Calculated properties

Q: What does GGA-PBEsol give for MgSe2 in Pnnm?
A: The G_VRH is 22.86 GPa, the Hill Young's modulus EH is 59.97 GPa, the ν_VRH is 0.312, the longitudinal sound velocity vl (polycrystalline) is 4.344 km/s and the transverse elastic wave velocity in the polycrystal is 2.273 km/s.

Q: What does LDA give for TiHfSe4 in C2/m, #12?
A: The DOS near EF (about ±0.4 eV) is 0.317 states/eV per atom.

Task: estimate the optB86b-vdW result for GaIn2As2Sb in P3m1, #156 (-1.6% [0001] uniaxial strain).
Answer: computed bandgap 0.00 eV

Task: estimate the GGA-PBEsol result for Rh3BaGe2 in P6/mmm, #191.
Answer: formation energy -0.69 eV atom⁻¹